Relaxed structures from a DFT study of interstitial O near the interface of SiO2 on Si0.75Ge0.25(110) strained to Si

They can include metastable forms and reference structures, such as a clean host or a free molecule. Learned potentials proposed many of the starting structures, and made any amorphous part.

A periodic cell (Ge24H6O74Si128), relaxed in r2SCAN:
232
Lattice="10.8886 0 0 0 11.5491 0 -0.1192 0.8476 31.2664" pbc="T T T"
Si 1.508 4.106 0.541
Si 1.492 0.332 0.613
Si 7.933 2.168 0.628
Si 7.968 6.087 0.628
Si 1.463 7.91 0.65
Si 2.862 6.047 0.674
Si 2.726 9.892 0.699
Si 6.632 0.223 0.845
Si 2.899 2.212 0.766
Si 6.684 4.143 0.831
Si 6.713 8.044 0.839
Si 8.075 9.944 0.8
Si 9.495 2.21 2.45
Si 0.005 0.312 2.501
Si 0.019 4.129 2.451
Si 9.496 6.033 2.461
Ge 0.016 7.96 2.568
Si 9.541 9.933 2.615
Si 4.029 6.057 2.708
Si 3.988 9.914 2.688
Si 5.348 0.256 2.775
Si 4.045 2.19 2.78
Ge 5.403 4.131 2.804
Ge 5.395 8.004 2.789
Si 1.238 0.279 4.538
Si 8.161 2.201 4.46
Si 1.284 4.167 4.484
Si 8.2 6.052 4.489
Si 6.784 0.297 4.61
Ge 2.613 2.207 4.638
Si 2.667 6.054 4.598
Si 1.299 7.952 4.607
Ge 2.644 9.91 4.63
Ge 8.184 9.912 4.596
Si 6.856 4.137 4.653
Si 6.824 7.954 4.666
Si 10.85 0.253 6.505
Ge 9.465 2.177 6.475
Ge -0.021 4.158 6.489
Si 4.08 6.05 6.5
Si 9.495 6.095 6.462
Si 10.861 7.987 6.546
Si 5.457 0.265 6.553
Ge 4.075 2.215 6.583
Si 5.469 4.152 6.55
Si 5.433 7.979 6.565
Si 4.08 9.906 6.557
Si 9.511 9.897 6.575
Ge 8.122 6.07 8.42
Ge 1.343 0.275 8.468
Si 6.789 0.273 8.484
Si 2.701 2.228 8.523
Si 8.124 2.197 8.463
Si 1.333 4.114 8.474
Si 6.773 4.11 8.488
Ge 2.716 6.057 8.469
Si 1.337 8.003 8.473
Si 6.747 8.013 8.52
Si 2.737 9.882 8.496
Si 8.145 9.905 8.493
Si 9.488 2.194 10.39
Si -0.014 4.094 10.403
Si 4.075 6.092 10.427
Ge 9.542 6.07 10.396
Si 0.017 8.026 10.429
Si 9.512 9.907 10.41
Si -0.035 11.826 10.437
Ge 5.405 11.822 10.44
Si 4.011 2.209 10.455
Ge 5.416 4.132 10.455
Si 5.428 7.994 10.475
Si 4.034 9.87 10.466
Si 8.133 2.199 12.32
Si 1.316 4.109 12.345
Si 2.677 2.195 12.382
Si 6.784 4.102 12.409
Ge 2.675 6.071 12.351
Ge 8.136 6.061 12.385
Si 1.305 8.027 12.407
Si 6.744 7.999 12.433
Si 2.707 9.906 12.417
Ge 8.163 9.906 12.384
Si 1.342 11.812 12.361
Si 6.776 11.841 12.396
Si 4.06 2.182 14.283
Ge 9.519 2.224 14.254
Si 5.428 4.082 14.328
Si 0.007 4.159 14.292
Ge 4.097 6.073 14.331
Si 9.528 6.07 14.312
Si 5.418 11.834 14.316
Si -0.031 7.989 14.357
Si 5.428 8.036 14.394
Si 4.034 9.926 14.388
Si 9.482 9.876 14.376
Ge 0.017 11.789 14.357
Si 1.46 4.101 16.145
Si 2.795 2.175 16.244
Ge 8.088 6.052 16.215
Ge 8.199 2.2 16.274
Si 6.732 4.094 16.273
Si 2.726 6.041 16.268
Si 8.065 9.915 16.258
Si 6.745 11.84 16.254
Si 1.359 11.86 16.346
Ge 1.308 7.982 16.364
Si 6.693 8.018 16.391
Si 2.715 9.932 16.377
Si 0.197 4.192 18.067
Si 9.534 5.95 18.078
Si 4.09 2.181 18.231
Si 9.665 2.328 18.187
Si 5.431 4.112 18.248
Si 4.034 6.004 18.208
Si 9.396 9.977 18.163
Si 5.449 11.811 18.22
Si 10.669 7.994 18.256
Si -0.04 11.807 18.27
Si 5.289 7.956 18.368
Si 4.001 9.985 18.384
O 8.628 2.763 19.396
O 8.614 5.514 19.381
O 3.069 2.051 19.528
O 1.116 4.279 19.477
O 6.443 11.746 19.535
H 2.349 2.693 19.607
O 6.387 4.127 19.603
O 3.093 6.022 19.567
O 8.523 10.108 19.562
O 0.794 11.531 19.66
O 6.101 7.681 19.8
O 3.116 10.275 19.754
Si 7.964 4.139 19.949
Si 1.918 5.344 20.432
Si 0.28 7.935 20.539
Si 7.426 10.871 20.467
Si 1.775 10.646 20.599
O 0.963 6.517 20.988
O 1.12 9.229 21.04
H 9.846 7.986 21.191
Si 6.109 8.201 21.327
O 6.644 9.729 21.307
O 8.267 4.133 21.511
O 8.091 11.902 21.518
O 2.515 4.516 21.671
O 4.627 8.225 21.999
O 1.973 11.472 21.963
O 6.99 7.225 22.297
O 3.119 2.114 22.634
O 4.968 4.003 22.583
Si 3.375 3.702 22.749
Si 7.708 0.847 23.011
O 6.617 2.029 23.011
Si 8.736 4.612 22.96
O 9.192 6.174 23.02
Si 2.099 0.985 23.172
O 9.984 3.733 23.457
Si 8.105 7.288 23.489
O 0.719 1.698 23.639
Si 6.096 3.429 23.612
Si 4.447 8.346 23.607
O 8.421 8.882 23.662
O 9.043 1.289 23.779
O 7.384 4.385 23.846
O 7.023 11.18 23.791
O 3.201 9.282 23.983
Si 10.224 2.301 24.182
O 4.13 6.871 24.219
O 5.821 8.938 24.244
O 2.947 4.095 24.272
Si 7.23 9.726 24.415
O 2.683 11.777 24.484
H 0.359 9.209 24.841
O 0.779 10.071 24.834
Si 2.378 10.263 24.977
O 5.345 3.283 25.051
O 7.829 6.864 25.051
Si 3.9 3.819 25.564
O 10.138 2.546 25.789
Si 3.622 6.71 25.754
O 2.018 6.974 25.852
O 7.588 9.933 25.978
O 10.3 7.175 26.113
O 9.087 4.898 26.333
O 4.014 5.248 26.327
Si 8.82 6.492 26.281
H 6.679 0.725 26.49
O 3.254 2.701 26.517
O 2.854 10.016 26.512
O 4.387 7.858 26.584
Si 0.813 7.046 26.925
Si 9.47 3.451 26.953
Si 6.766 10.906 26.999
O 5.299 10.298 27.191
Si 4.071 9.283 27.286
O 8.13 2.814 27.614
O 8.151 7.055 27.636
O 1.374 1.32 27.789
Si 2.649 2.293 27.945
O 0.878 5.763 27.878
O 1.012 8.312 27.896
O 10.476 3.593 28.218
O 7.475 10.893 28.453
O 9.864 12.044 28.545
O 2.176 3.639 28.721
O 9.682 9.442 28.707
O 3.742 1.497 28.84
Si 0.794 4.473 28.823
O 3.853 8.893 28.846
O 7.386 4.966 28.92
Si 7.456 3.367 28.982
Si 7.434 6.565 28.991
Si 0.538 12.138 28.958
O 5.932 2.855 29.067
O 5.927 7.162 29.079
Si 0.356 9.195 29.06
O 1.111 10.629 29.128
Si 8.933 10.827 29.092
Si 4.768 8 29.848
Si 4.804 2.076 29.911
O 8.309 2.921 30.3
O 8.324 6.994 30.29
O 0.659 1.347 30.388
O 0.55 4.884 30.369
O 0.474 8.527 30.525
O 3.788 6.988 30.652
O 8.87 10.918 30.7
O 5.523 0.916 30.777
H 3.554 10.756 30.828
O 4.003 3.063 30.912
O 5.513 9.015 30.86
H 5.59 5.039 30.981

A periodic cell (Ge24H6O74Si128), relaxed in HSE06:
232
Lattice="10.8886 0 0 0 11.5491 0 -0.1192 0.8476 31.2664" pbc="T T T"
Si 1.5 0.324 0.644
Si 1.514 4.097 0.558
Si 7.965 6.083 0.648
Si 7.935 2.169 0.658
Si 2.865 6.042 0.686
Si 1.469 7.905 0.668
Si 2.73 9.885 0.73
Si 2.904 2.206 0.79
Si 8.064 9.942 0.813
Si 6.629 0.226 0.869
Si 6.685 4.141 0.855
Si 6.708 8.039 0.853
Si 0.001 0.312 2.518
Si 9.496 2.212 2.473
Si 0.018 4.13 2.463
Si 9.494 6.031 2.476
Ge 0.012 7.959 2.58
Si 9.537 9.935 2.623
Si 4.026 6.055 2.721
Si 3.989 9.915 2.714
Si 5.347 0.256 2.798
Si 4.05 2.188 2.801
Ge 5.403 4.132 2.827
Ge 5.391 8.002 2.806
Si 8.159 2.204 4.474
Si 1.282 4.173 4.493
Si 8.201 6.054 4.5
Si 1.232 0.28 4.551
Si 6.785 0.301 4.627
Si 2.664 6.058 4.608
Si 1.296 7.954 4.619
Ge 8.184 9.915 4.608
Ge 2.607 2.21 4.651
Si 6.859 4.141 4.671
Si 6.825 7.955 4.68
Ge 2.64 9.914 4.65
Si 10.845 0.256 6.515
Ge 9.462 2.182 6.486
Ge -0.024 4.165 6.497
Si 4.08 6.057 6.504
Si 9.494 6.104 6.467
Si 5.457 0.271 6.567
Ge 4.074 2.221 6.593
Si 5.467 4.159 6.558
Si 5.431 7.985 6.574
Si 10.858 7.994 6.554
Si 4.082 9.912 6.57
Si 9.508 9.902 6.588
Ge 8.118 6.08 8.421
Ge 1.342 0.282 8.472
Si 6.788 0.282 8.495
Si 2.697 2.237 8.53
Si 8.12 2.206 8.471
Si 1.331 4.123 8.481
Si 6.769 4.118 8.492
Ge 2.713 6.068 8.47
Si 1.334 8.016 8.476
Si 6.743 8.025 8.527
Si 2.736 9.89 8.503
Si 8.141 9.915 8.505
Si -0.039 0.288 10.436
Ge 5.4 0.285 10.449
Si 9.486 2.204 10.391
Si -0.016 4.103 10.407
Si 4.071 6.109 10.426
Ge 9.543 6.084 10.391
Si 0.014 8.044 10.427
Si 9.507 9.921 10.423
Si 4.003 2.22 10.461
Ge 5.408 4.143 10.454
Si 5.423 8.009 10.478
Si 4.03 9.881 10.47
Si 8.132 2.21 12.317
Si 1.312 4.122 12.348
Ge 2.665 6.092 12.345
Si 2.67 2.207 12.386
Si 6.786 4.113 12.397
Ge 8.126 6.081 12.37
Si 6.738 8.02 12.432
Si 1.298 8.052 12.402
Si 2.704 9.924 12.416
Ge 8.158 9.924 12.403
Si 1.338 11.824 12.354
Si 6.77 11.858 12.407
Si 4.056 2.195 14.282
Ge 9.518 2.235 14.251
Si 5.424 4.092 14.302
Si -0.015 4.189 14.282
Ge 4.109 6.089 14.307
Si 9.523 6.103 14.286
Si -0.039 8.017 14.345
Ge 0.015 11.795 14.348
Si 5.417 11.848 14.33
Si 5.426 8.064 14.392
Si 4.03 9.944 14.384
Si 9.463 9.894 14.413
Si 1.427 4.142 16.131
Si 2.743 2.221 16.206
Si 6.751 4.122 16.221
Si 2.73 6.056 16.227
Ge 8.07 6.094 16.169
Ge 8.199 2.219 16.272
Ge 1.321 7.989 16.331
Si 8.067 9.95 16.327
Si 1.365 11.871 16.328
Si 6.725 11.872 16.28
Si 6.683 8.05 16.393
Si 2.724 9.94 16.375
Si 9.503 5.953 18.022
Si 0.172 4.225 18.064
Si 9.67 2.343 18.177
Si 3.852 2.548 18.246
Si 5.462 4.206 18.165
Si 4.026 6.021 18.162
Si 10.707 7.949 18.223
Si 9.487 9.949 18.202
Si 5.541 11.599 18.307
Si -0.012 11.837 18.254
Si 5.288 7.922 18.372
Si 3.988 9.888 18.397
O 4.602 1.246 18.869
H 2.775 2.877 19.206
O 8.597 5.52 19.334
O 8.64 2.771 19.389
O 6.711 11.444 19.411
O 6.389 4.122 19.53
O 0.949 4.437 19.514
O 3.108 5.944 19.52
O 0.907 11.649 19.605
O 8.803 9.985 19.712
O 6.1 7.645 19.802
O 3.089 10.198 19.751
Si 7.957 4.147 19.911
Si 1.915 5.367 20.429
Si 0.28 7.927 20.522
Si 7.614 10.718 20.515
Si 1.76 10.66 20.567
O 1.106 6.622 21.036
O 0.978 9.313 20.979
H 9.843 7.867 21.157
Si 6.147 8.129 21.339
O 6.785 9.612 21.341
O 8.23 4.158 21.475
O 8.134 11.846 21.542
O 2.508 4.515 21.654
O 1.975 11.451 21.947
O 4.667 8.219 22.001
O 6.988 7.137 22.322
O 3.065 2.102 22.572
O 4.953 3.941 22.56
Si 3.353 3.681 22.721
Si 8.711 4.57 22.938
Si 7.708 0.793 23.022
O 6.622 1.978 22.996
O 9.195 6.12 23.044
Si 2.077 0.967 23.152
O 9.94 3.658 23.418
Si 8.106 7.23 23.509
O 0.692 1.652 23.638
Si 6.081 3.376 23.588
Si 4.465 8.329 23.604
O 8.426 8.823 23.665
O 9.02 1.228 23.829
O 7.361 4.34 23.821
O 7.008 11.121 23.776
O 3.242 9.295 23.964
Si 10.2 2.257 24.186
O 4.1 6.865 24.207
O 2.941 4.052 24.252
O 5.843 8.877 24.262
Si 7.243 9.677 24.413
O 2.692 11.778 24.459
H 0.42 9.179 24.794
O 0.819 10.047 24.825
O 5.332 3.233 25.025
Si 2.413 10.263 24.962
O 7.835 6.823 25.072
Si 3.897 3.787 25.541
Si 3.612 6.687 25.744
O 10.13 2.538 25.787
O 2.012 6.945 25.869
O 7.618 9.912 25.965
O 10.3 7.146 26.143
O 4.021 5.221 26.288
Si 8.823 6.467 26.306
O 9.083 4.876 26.355
O 3.251 2.688 26.513
O 2.9 10.014 26.492
H 6.684 12.244 26.467
O 4.379 7.825 26.581
Si 0.815 7.036 26.948
Si 9.479 3.435 26.966
Si 6.793 10.881 26.984
O 5.339 10.249 27.185
Si 4.096 9.258 27.276
O 8.15 2.801 27.652
O 8.151 7.035 27.656
O 1.396 1.31 27.821
O 0.886 5.774 27.923
O 1.017 8.315 27.899
Si 2.665 2.292 27.951
O 10.502 3.587 28.212
O 7.507 10.888 28.431
O 9.89 12.034 28.576
O 2.193 3.641 28.715
O 9.701 9.438 28.737
O 3.77 1.512 28.841
Si 0.809 4.465 28.836
O 3.876 8.878 28.838
O 7.401 4.957 28.949
Si 7.475 3.361 29.015
Si 7.438 6.553 29.014
Si 0.561 12.126 28.986
O 5.953 2.854 29.106
O 5.931 7.141 29.1
Si 0.374 9.191 29.075
O 1.132 10.619 29.148
Si 8.947 10.822 29.105
Si 4.812 2.083 29.932
Si 4.774 7.989 29.855
O 8.323 2.925 30.337
O 8.32 6.987 30.314
O 0.68 1.328 30.416
O 0.567 4.853 30.386
O 0.499 8.522 30.537
O 3.783 6.992 30.663
O 8.842 10.914 30.707
O 5.518 0.924 30.806
O 3.996 3.059 30.927
O 5.517 8.999 30.87
H 3.562 10.752 30.863
H 5.589 5.032 31.007

A periodic cell (Ge24H6O74Si128), relaxed in HSE06:
232
Lattice="10.8886 0 0 0 11.5491 0 -0.1192 0.8476 31.2664" pbc="T T T"
Si 1.497 0.33 0.641
Si 1.51 4.104 0.554
Si 7.959 6.09 0.642
Si 7.929 2.175 0.658
Si 2.86 6.048 0.682
Si 1.463 7.91 0.66
Si 2.725 9.89 0.728
Si 2.899 2.212 0.791
Si 6.704 8.046 0.849
Si 8.062 9.95 0.807
Si 6.623 0.231 0.866
Si 6.679 4.146 0.855
Si -0.004 0.311 2.514
Si 9.491 2.211 2.472
Si 0.012 4.13 2.459
Si 9.487 6.03 2.474
Ge 0.008 7.957 2.575
Si 9.533 9.933 2.619
Si 4.021 6.056 2.718
Si 3.983 9.914 2.712
Si 5.341 0.255 2.795
Si 4.046 2.189 2.8
Ge 5.399 4.134 2.829
Ge 5.388 8.003 2.803
Si 1.227 0.276 4.547
Si 8.153 2.199 4.473
Si 1.276 4.168 4.49
Si 8.196 6.049 4.502
Si 6.779 0.295 4.623
Ge 2.602 2.206 4.649
Si 2.66 6.053 4.606
Si 1.29 7.947 4.615
Ge 2.634 9.907 4.648
Ge 8.179 9.909 4.601
Si 6.854 4.136 4.675
Si 6.82 7.949 4.678
Si 10.841 0.247 6.512
Ge 9.456 2.172 6.485
Ge 10.858 4.155 6.495
Si 4.075 6.045 6.503
Si 9.488 6.093 6.472
Si 5.451 0.26 6.562
Ge 4.069 2.212 6.591
Si 5.464 4.149 6.565
Si 5.426 7.974 6.572
Si 10.853 7.983 6.552
Si 4.076 9.901 6.569
Si 9.504 9.892 6.579
Ge 8.113 6.064 8.431
Ge 1.337 0.268 8.47
Si 6.782 0.266 8.49
Si 2.692 2.224 8.528
Si 8.113 2.191 8.47
Si 1.325 4.108 8.478
Si 6.763 4.103 8.505
Ge 2.708 6.051 8.469
Si 1.329 7.997 8.475
Si 6.737 8.009 8.525
Si 2.73 9.873 8.502
Si 8.136 9.899 8.492
Si 9.479 2.188 10.39
Si -0.021 4.084 10.405
Si 4.065 6.085 10.426
Ge 9.534 6.061 10.408
Si 0.01 8.019 10.427
Si 9.507 9.898 10.402
Ge 5.391 11.814 10.441
Si 10.844 11.82 10.433
Si 3.997 2.202 10.46
Ge 5.405 4.123 10.474
Si 5.416 7.984 10.476
Si 4.022 9.858 10.469
Si 8.124 2.195 12.316
Si 1.305 4.099 12.347
Ge 2.666 6.062 12.349
Si 2.666 2.186 12.384
Si 6.769 4.089 12.434
Ge 8.124 6.049 12.4
Si 1.292 8.015 12.404
Si 6.731 7.988 12.428
Si 2.693 9.896 12.414
Ge 8.148 9.891 12.365
Si 1.333 11.803 12.352
Si 6.774 11.834 12.389
Ge 9.509 2.218 14.249
Si 4.058 2.164 14.276
Si 0.001 4.155 14.295
Ge 4.101 6.068 14.322
Si 9.503 6.053 14.34
Si -0.05 7.971 14.346
Ge -0.016 11.764 14.326
Si 5.418 11.824 14.303
Si 5.421 4.069 14.364
Si 5.421 8.037 14.388
Si 4.029 9.925 14.373
Si 9.462 9.851 14.352
Si 1.482 4.091 16.124
Si 2.744 2.125 16.193
Si 2.73 6.047 16.25
Si 8.067 9.9 16.238
Si 6.747 11.816 16.237
Ge 8.193 2.182 16.274
Si 6.705 4.056 16.333
Ge 8.056 6.033 16.257
Ge 1.31 7.985 16.331
Si 2.704 9.931 16.348
Si 1.309 11.83 16.309
Si 6.681 8.02 16.385
Si 0.232 4.203 18.038
Si 9.606 5.986 18.047
Si 9.39 9.988 18.145
Si 9.674 2.361 18.167
Si 4.014 6.123 18.195
Si 10.702 8.03 18.229
Si 5.442 11.748 18.18
Si 3.821 1.867 18.262
Si -0.061 11.822 18.258
Si 5.51 4.36 18.375
Si 5.287 8.018 18.361
Si 3.969 9.975 18.362
O 4.451 3.234 18.878
H 2.73 1.484 19.188
O 8.624 2.846 19.344
O 1.099 4.33 19.449
O 8.874 5.588 19.472
O 3.07 6.078 19.539
O 8.507 10.123 19.534
O 6.407 11.728 19.516
O 6.559 4.462 19.612
O 0.778 11.523 19.64
O 3.088 10.275 19.733
O 6.1 7.729 19.786
Si 8.112 4.252 19.967
Si 1.921 5.356 20.403
Si 7.417 10.882 20.447
Si 0.279 7.926 20.524
Si 1.749 10.636 20.585
O 0.972 6.527 20.983
O 1.099 9.23 21.036
H 9.835 7.979 21.149
Si 6.128 8.218 21.323
O 6.666 9.741 21.31
O 8.399 4.117 21.521
O 8.079 11.929 21.482
O 2.537 4.551 21.646
O 1.951 11.482 21.936
O 4.652 8.239 22
O 7.014 7.244 22.288
O 3.087 2.125 22.549
O 4.971 3.989 22.561
Si 3.375 3.706 22.709
Si 7.721 0.862 22.983
O 6.623 2.034 23.006
Si 8.775 4.626 22.982
O 9.207 6.192 23.035
Si 2.092 0.999 23.141
O 10.011 3.766 23.532
Si 8.112 7.296 23.497
Si 6.102 3.437 23.591
Si 4.468 8.364 23.603
O 9.059 1.315 23.734
O 0.726 1.706 23.651
O 8.437 8.884 23.674
O 7.386 4.399 23.804
O 7.058 11.188 23.769
O 3.233 9.312 23.971
Si 10.233 2.307 24.198
O 2.956 4.065 24.242
O 4.125 6.897 24.213
O 5.844 8.949 24.24
Si 7.249 9.741 24.407
O 2.715 11.803 24.441
H 0.413 9.235 24.793
O 0.82 10.1 24.826
O 5.358 3.299 25.033
Si 2.417 10.297 24.961
O 7.835 6.864 25.056
Si 3.907 3.818 25.538
Si 3.612 6.719 25.742
O 10.114 2.52 25.808
O 2.01 6.976 25.856
O 7.602 9.963 25.966
O 10.295 7.153 26.135
O 9.067 4.886 26.339
O 4.007 5.252 26.29
Si 8.814 6.482 26.292
H 6.651 0.734 26.482
O 3.269 2.709 26.507
O 2.9 10.049 26.493
O 4.376 7.858 26.581
Si 0.813 7.055 26.936
Si 9.469 3.449 26.965
Si 6.778 10.92 26.995
O 5.333 10.275 27.212
Si 4.088 9.286 27.284
O 8.143 7.043 27.646
O 8.143 2.817 27.656
O 1.399 1.329 27.809
Si 2.67 2.31 27.94
O 0.897 5.796 27.914
O 1.007 8.337 27.884
O 10.496 3.617 28.205
O 7.506 10.928 28.434
O 9.893 12.057 28.574
O 2.193 3.659 28.702
O 9.695 9.462 28.73
O 3.768 1.525 28.834
Si 0.812 4.486 28.826
O 3.861 8.89 28.841
Si 7.469 3.376 29.019
O 7.392 4.971 28.95
Si 7.431 6.567 29.007
Si 0.566 12.144 28.977
O 5.948 2.867 29.111
O 5.924 7.156 29.092
Si 0.369 9.209 29.065
O 1.132 10.635 29.138
Si 8.948 10.848 29.103
Si 4.807 2.092 29.93
Si 4.766 7.999 29.852
O 8.319 2.938 30.338
O 8.313 7 30.307
O 0.689 1.343 30.409
O 0.57 4.868 30.377
O 0.496 8.535 30.524
O 3.78 6.997 30.66
O 8.845 10.931 30.706
O 5.51 0.931 30.803
O 3.987 3.066 30.925
O 5.51 9.008 30.868
H 3.558 10.757 30.862
H 5.58 5.034 31.01

A periodic cell (Ge24H6O74Si128, charge +1, net moment 1 μB), relaxed in HSE06:
232
Lattice="10.8886 0 0 0 11.5491 0 -0.1192 0.8476 31.2664" pbc="T T T"
Si 1.514 4.094 0.546
Si 1.501 0.322 0.63
Si 7.936 2.164 0.646
Si 7.965 6.081 0.639
Si 2.867 6.037 0.676
Si 1.47 7.902 0.656
Si 2.732 9.881 0.717
Si 2.907 2.203 0.779
Si 6.686 4.138 0.845
Si 6.707 8.038 0.845
Si 8.065 9.941 0.802
Si 6.627 0.225 0.861
Si 0.005 0.306 2.508
Si 9.497 2.21 2.463
Si 0.02 4.125 2.453
Si 9.494 6.03 2.468
Ge 0.015 7.955 2.571
Si 9.537 9.933 2.615
Si 4.027 6.054 2.713
Si 3.986 9.914 2.704
Si 5.347 0.25 2.793
Si 4.048 2.188 2.794
Ge 5.407 4.127 2.819
Ge 5.394 7.997 2.801
Si 1.23 0.281 4.542
Si 8.161 2.198 4.462
Si 1.28 4.175 4.483
Si 8.204 6.049 4.49
Si 6.782 0.301 4.622
Ge 2.61 2.204 4.647
Si 2.668 6.054 4.6
Si 1.294 7.954 4.61
Ge 2.644 9.906 4.646
Ge 8.187 9.909 4.6
Si 6.858 4.141 4.667
Si 6.823 7.956 4.678
Si 10.849 0.247 6.509
Ge 9.459 2.184 6.478
Ge -0.021 4.156 6.49
Si 4.076 6.058 6.501
Si 9.492 6.106 6.461
Si 10.862 7.987 6.55
Si 5.459 0.264 6.564
Ge 4.071 2.223 6.59
Si 5.469 4.154 6.554
Si 5.434 7.978 6.574
Si 4.079 9.914 6.57
Si 9.505 9.902 6.585
Ge 8.123 6.072 8.417
Ge 1.335 0.286 8.472
Si 6.784 0.284 8.494
Si 2.699 2.231 8.53
Si 8.124 2.199 8.468
Si 1.327 4.127 8.48
Si 6.768 4.12 8.49
Ge 2.715 6.062 8.468
Si 1.329 8.018 8.478
Si 6.741 8.028 8.529
Si 2.737 9.884 8.503
Si 8.145 9.909 8.506
Si -0.038 0.283 10.441
Si 9.482 2.206 10.393
Si -0.015 4.097 10.408
Si 4.067 6.111 10.428
Ge 9.538 6.086 10.395
Si 0.015 8.039 10.431
Si 9.502 9.923 10.429
Si 3.999 2.223 10.465
Ge 5.411 4.137 10.454
Si 5.425 8.004 10.481
Si 4.023 9.886 10.474
Ge 5.402 11.828 10.451
Si 8.132 2.207 12.32
Ge 2.668 6.087 12.349
Si 2.671 2.203 12.392
Si 1.309 4.125 12.352
Si 6.781 4.117 12.403
Ge 8.125 6.078 12.373
Si 6.733 8.024 12.438
Si 1.296 8.053 12.408
Si 2.704 9.92 12.424
Ge 8.157 9.922 12.41
Si 1.333 11.827 12.362
Si 6.764 11.863 12.413
Si 4.052 2.197 14.291
Ge 9.512 2.24 14.257
Si 5.423 4.09 14.31
Si -0.016 4.187 14.286
Ge 4.106 6.091 14.315
Si 9.519 6.105 14.292
Si 5.415 11.846 14.337
Si -0.039 8.014 14.35
Si 5.426 8.061 14.4
Si 4.027 9.945 14.393
Si 9.46 9.896 14.422
Ge 0.013 11.794 14.358
Si 1.424 4.143 16.137
Si 2.741 2.222 16.216
Si 6.747 4.124 16.23
Si 2.726 6.056 16.232
Ge 8.067 6.094 16.174
Ge 8.196 2.218 16.279
Ge 1.315 7.991 16.339
Si 8.066 9.948 16.335
Si 1.362 11.874 16.336
Si 6.724 11.871 16.285
Si 6.68 8.052 16.401
Si 2.719 9.94 16.381
Si 9.501 5.957 18.029
Si 0.169 4.227 18.074
Si 9.668 2.345 18.186
Si 5.457 4.21 18.176
Si 4.022 6.026 18.169
Si 10.707 7.949 18.233
Si 9.486 9.949 18.212
Si 3.85 2.55 18.259
Si 5.54 11.6 18.314
Si -0.015 11.838 18.264
Si 5.285 7.925 18.381
Si 3.985 9.891 18.404
O 4.606 1.249 18.873
H 2.766 2.873 19.213
O 8.589 5.523 19.332
O 8.629 2.774 19.385
O 6.72 11.44 19.404
O 6.384 4.127 19.538
O 0.949 4.44 19.519
O 3.098 5.951 19.518
O 0.908 11.65 19.608
O 8.802 9.981 19.718
O 6.098 7.649 19.803
O 3.084 10.198 19.752
Si 7.953 4.151 19.919
Si 1.915 5.368 20.438
Si 0.279 7.928 20.536
Si 7.614 10.719 20.521
Si 1.759 10.662 20.576
O 1.105 6.622 21.044
O 0.975 9.316 20.984
H 9.838 7.867 21.159
Si 6.144 8.132 21.344
O 6.777 9.617 21.341
O 8.24 4.161 21.478
O 8.135 11.849 21.541
O 2.517 4.514 21.653
O 1.979 11.455 21.95
O 4.662 8.218 22
O 6.989 7.14 22.321
O 3.076 2.103 22.571
O 4.961 3.945 22.561
Si 3.362 3.682 22.724
Si 8.718 4.575 22.942
Si 7.714 0.798 23.023
O 6.63 1.983 22.994
O 9.198 6.126 23.044
Si 2.086 0.972 23.156
O 9.949 3.665 23.419
Si 8.106 7.233 23.51
O 0.703 1.659 23.638
Si 6.088 3.379 23.59
Si 4.461 8.331 23.605
O 8.424 8.826 23.666
O 9.031 1.231 23.823
O 7.368 4.343 23.823
O 7.014 11.126 23.778
O 3.234 9.292 23.965
Si 10.209 2.26 24.183
O 4.104 6.865 24.207
O 2.947 4.053 24.253
O 5.839 8.886 24.258
Si 7.241 9.68 24.414
O 2.701 11.78 24.461
H 0.411 9.196 24.788
O 0.816 10.061 24.826
O 5.339 3.234 25.027
Si 2.412 10.266 24.962
O 7.833 6.825 25.071
Si 3.904 3.789 25.541
Si 3.617 6.686 25.744
O 10.136 2.538 25.785
O 2.016 6.941 25.868
O 7.611 9.911 25.968
O 10.302 7.145 26.138
O 4.027 5.222 26.29
Si 8.825 6.467 26.301
O 9.083 4.875 26.352
O 3.256 2.69 26.514
O 2.896 10.014 26.493
H 6.679 12.246 26.469
O 4.381 7.827 26.583
Si 0.817 7.035 26.941
Si 9.481 3.434 26.959
Si 6.787 10.882 26.984
O 5.334 10.253 27.196
Si 4.093 9.259 27.274
O 8.151 2.801 27.646
O 8.156 7.032 27.654
O 1.398 1.308 27.816
Si 2.666 2.292 27.946
O 0.887 5.777 27.924
O 1.017 8.315 27.893
O 10.501 3.586 28.21
O 7.504 10.891 28.433
O 9.89 12.033 28.57
O 2.192 3.637 28.718
O 9.699 9.436 28.738
O 3.766 1.51 28.842
Si 0.809 4.463 28.828
O 3.871 8.876 28.838
Si 7.479 3.359 29.007
O 7.402 4.955 28.959
Si 7.441 6.551 29.008
Si 0.561 12.124 28.977
O 5.958 2.85 29.106
O 5.935 7.14 29.101
Si 0.373 9.188 29.067
Si 8.946 10.822 29.097
O 1.13 10.617 29.153
Si 4.773 7.986 29.847
Si 4.814 2.079 29.925
O 8.326 2.92 30.332
O 8.322 6.989 30.311
O 0.678 1.326 30.411
O 0.564 4.849 30.382
O 0.5 8.516 30.531
O 3.787 6.986 30.66
O 8.844 10.918 30.703
O 5.514 0.919 30.805
O 4.005 3.058 30.929
O 5.511 8.995 30.872
H 3.571 10.751 30.858
H 5.583 5.028 31.005
